With r2SCAN+rVV10 with HSE06 band edges, we obtain for BaF2(111)/YCuS2(001), coincidence cell 2 a ΔEv (BaF2 relative to YCuS2) of -3.12 eV and a ΔEc (BaF2 relative to YCuS2) of 3.07 eV. With r2SCAN+rVV10, we obtain for the Nb6C5(11-1)/InP(110) interface a shortest film–substrate distance of 2.49 Å and an interface dipole of -1.10 eV. With r2SCAN+rVV10, we obtain for the PdCoO2(0001)/AlN(11-20) interface a shortest film–substrate distance of 2.08 Å and an interface dipole of -0.247 eV. With r2SCAN+rVV10 with HSE06 band edges, we obtain for P42/mnm MoO2(001) on Fm-3m MgO(100) (remark: this method failed a lab check: a barrier's change between two metals on one substrate) a φBn of 3.34 eV and a φBp of 3.36 eV. With r2SCAN+rVV10, we obtain for the PtIn2(111)/ZrRu(111) interface a W_sep of 4.25 J/m^2, a shortest film–substrate distance of 2.73 Å and a contact potential difference V_CPD of 0.0669 eV. Calculations on F-43m GaAs(110) on Fm-3m AgBr(100), fit 3 with r2SCAN+rVV10 yield a W_sep of 0.413 J/m^2, a shortest film–substrate distance of 2.49 Å and an interface dipole of -0.336 eV. Calculations on the AlF3(10-14)/Ge(110) interface with r2SCAN+rVV10 yield a W_sep of 0.607 J/m^2, a shortest film–substrate distance of 2.10 Å and an interface dipole of 2.15 eV. With r2SCAN+rVV10 with HSE06 band edges, we obtain for AgCl(100)/TeO2(100) a ΔEv (AgCl relative to TeO2) of 1.07 eV and a ΔEc (AgCl relative to TeO2) of -0.698 eV. With DFT (r2SCAN), we obtain for HfNb2S3 in P-62m a mass density of 7.90 g cm⁻³, a decomposition energy ΔEd (compound minus competing phases) of 64 meV/atom, an E_coh of 5.95 eV/atom and a DOS(EF) of 0.54 per eV per atom. With r2SCAN+rVV10 with HSE06 band edges, we obtain for a PtSeS/MoSe2 van der Waals heterostructure a ΔEc (PtSeS relative to MoSe2) of -0.667 eV. With r2SCAN+rVV10, we obtain for Ni(001)/LaAlO3(10−10) (remark: this method failed a lab check: a work of adhesion's change between two substrates) a W_sep of 1.46 J/m^2, an adhesion work (no more than twice the surface energy of the metal) of 1.46 J/m^2 and a Young–Dupré contact angle of 120 °. With r2SCAN+rVV10, we obtain for I4/mmm Pt2Si(100) on Fm-3m CaS(100) (remark: this method failed a lab check: work of separation) a W_sep of 1.02 J/m^2. With r2SCAN with HSE06 band edges, we obtain for V3Ge on top of Si(001) a φBn of 0.455 eV and a φBp of 0.664 eV. Calculations on the cubic CdSe(100)/PbSe(100) interface, coincidence cell 2 with r2SCAN+rVV10 yield a W_sep of 0.606 J/m^2, a shortest film–substrate distance of 2.97 Å and an interface dipole of 0.364 eV. Calculations on In0.375Ga0.625As/In0.9375Al0.0625P on In0.375Ga0.625As(001) with HSE06+SOC yield a ΔEc (In0.9375Al0.0625P relative to In0.375Ga0.625As) of 0.347 eV, a ΔEv (In0.375Ga0.625As relative to In0.9375Al0.0625P) of 0.449 eV, a theoretical Eg(In0.375Ga0.625As) of 0.743 eV and a theoretical Eg(In0.9375Al0.0625P) of 1.54 eV. Calculations on Sc6ON2 in No. 164 with DFT (r2SCAN) yield a maximum local moment m_max of 0.15 μ_B, a saturation magnetization of 0.00 T, an absolute DOS spin polarization at EF of 0.00 % and an energy of the lowest non-ferromagnetic order relative to the ferromagnetic state of -8 meV per magnetic atom. Calculations on the Pd(100)/AlGaN2(010) [wurtzite (10-10)] interface with r2SCAN+rVV10 (remark: this method failed a lab check: work of separation) yield a W_sep of 2.78 J/m^2. Calculations on the bcc W(110)/LaTaO4(100) interface with r2SCAN+rVV10 (remark: this method failed a lab check: work of separation) yield a W_sep of 1.42 J/m^2. With r2SCAN+rVV10, we obtain for the Cu2CdGeTe4(110)/SiO2(100) (I-42d) interface a shortest film–substrate distance of 1.86 Å. With r2SCAN+rVV10 with HSE06 band edges, we obtain for MgI2(0001)/YVO4(100) a ΔEv (MgI2 relative to YVO4) of 1.95 eV and a ΔEc (MgI2 relative to YVO4) of 1.63 eV. With r2SCAN+rVV10 with HSE06 band edges, we obtain for P-3m1 MgBr2(0001) on P-3m1 Hf2N2S(01-11) a ΔEv (MgBr2 relative to Hf2N2S) of -2.69 eV and a ΔEc (MgBr2 relative to Hf2N2S) of 1.02 eV. With r2SCAN+rVV10, we obtain for the Ru5Si3(010)/NaBr(100) interface (remark: this method failed a lab check: work of separation) a W_sep of 0.635 J/m^2. With HSE06+SOC, we obtain for a Ga0.8125In0.1875N/Ga0.125Al0.875N heterostructure grown on Al0.1875Ga0.8125N(10−10) (remark: this method failed a lab check: barrier for holes) a ΔEv (Ga0.8125In0.1875N relative to Ga0.125Al0.875N) of 0.869 eV. Calculations on the V(111)/MgI2(0001) interface with r2SCAN+rVV10 (remark: this method failed a lab check: work of separation) yield a W_sep of 0.612 J/m^2.